According to harmonic transition-state theory on RPBE//rev-vdW-DF2, surface decomposition of SiF3I* to SiF3* + I* on the Si termination of NbSi2(10-12) has a log10 kb (s⁻¹ per site, unit coverages) at 300 °C of 0.8 and a log10 of the reactive uptake coefficient per gas-surface collision at T = 300 °C of -8.6. At the harmonic transition-state theory on r2SCAN+rVV10//rev-vdW-DF2 level, *CH3CH(CH3)NC(CH3)N → *CH3C(CH3)NC(CH3)N + *H on the Co/Si-terminated CoSi(100) facet (remark: the same calculation in rev-vdW-DF2 missed its lab check on barriers; the energy of spin polarization is rev-vdW-DF2's; the slab's lower magnetic state isn't used) shows a decadic logarithm of the forward rate coefficient in s⁻¹ at 200 °C of 5.1, a decadic logarithm of the forward rate coefficient in s⁻¹ at 300 °C of 6.6, a decadic logarithm of the forward rate coefficient in s⁻¹ at 400 °C of 7.7 and a log10 kb (s⁻¹ per site, unit coverages) at 300 °C of 9.5. At the rev-vdW-DF2//r2SCAN+rVV10 level, the reaction H(g) → H(surface) on initially bare Cu(110), after adsorbing 8.4 H per nm² (0.72 nm² cell) (remark: r2SCAN+rVV10 missed its lab check) shows a mean differential reaction energy over the range from zero to this coverage of -2.59 eV. At the scalar-relativistic r2SCAN level, an isolated Be⁰–O⁰ atom pair (lowest-energy spin-unrestricted solution found) shows a net number of unpaired electrons at 0.45 Å of 0.00, a net number of unpaired electrons at 0.5 Å of 0.00, a net number of unpaired electrons at 0.8 Å of 0.00, a net number of unpaired electrons at 0.9 Å of 0.00, a net number of unpaired electrons at 1 Å of 0.00 and a net number of unpaired electrons at 1.1 Å of 0.00. At the r2SCAN level, an In atom (bonded to 6 O; 3.80 Å from the defect) at an O vacancy holding two H (charge 0; as two H on metals; the missing O was bonded to 3 In; nearest metals In at 1.9 Å, In at 2.1 Å, In at 2.1 Å, In at 3.7 Å and In at 3.7 Å) in a-InGaO (In:Ga = 3:1) (remark: not checked against measurements; a learned potential made the glass; with the core hole its sign may differ) shows an In 1s binding energy shift in the initial-state approximation, relative to the In mean in the pristine film of -0.17 eV and an In 1s binding energy shift without final-state effects, relative to the same atom in the absence of the defect of -0.04 eV. At the transition-state theory on r2SCAN+rVV10 level, the reaction Br* + H* → HBr(g) (recombinative desorption) at two bonded surface atoms (Si-Br and Si-H) on otherwise hydrogen-terminated Si(110) surface (in-plane supercell area 1.25 nm²) (remark: this method missed its lab check on barriers; the products lie above the transition state; the saddle may be that of another motion) shows a log10 of the rate coefficient for crossing the barrier, in s⁻¹, at 400 °C of -7.9, a log10 of the rate coefficient for crossing the barrier, in s⁻¹, at 600 °C of -3.0, a log10 of the rate coefficient for crossing the barrier, in s⁻¹, at 800 °C of 0.1 and a log10 of the rate coefficient for crossing the barrier, in s⁻¹, at 1000 °C of 2.2. According to PBEsol ΔSCF on r2SCAN+rVV10 geometries, an N atom (in C6H18N3Sn; bonded to 2 C and Sn, and to Rh of the surface; one of 2 alike) of reacted Sn(NMe2)4 (split into C6H18N3Sn (on Rh) and C2H6N (on Rh)) on adsorbate-free Rh(111) (coverage 1.01 × 10¹⁴ cm⁻²) (remark: its lab check passed, but had no case like this; other products may be lower) has a N 1s core-level binding energy relative to EF (calibrated against one experimental peak) of 398.51 eV. At the r2SCAN level, an O atom (bonded to 1 In, 1 Ga and 1 Zn; 3.55 Å from the defect) at interstitial H (charge -1; as a hydroxyl; nearest metals Zn at 2.4 Å, In at 2.6 Å, In at 3.0 Å, Ga at 3.2 Å and Ga at 3.2 Å) in underdense amorphous InGaZnO4 of density 5.24 g/cm³ (remark: not checked against measurements; a learned potential made the glass; metals trap two of the electrons, and in HSE06 such forms are almost never as stable as charge +1; includes a lasting rearrangement of the glass; without the cell's charged background, about 0.2 eV higher per unit of positive charge; with the core hole its sign may differ) shows an O 1s binding energy shift in the initial-state approximation, relative to the O mean in the pristine film of 0.10 eV and an O 1s binding energy shift without final-state effects, relative to the same atom in the absence of the defect of 0.04 eV.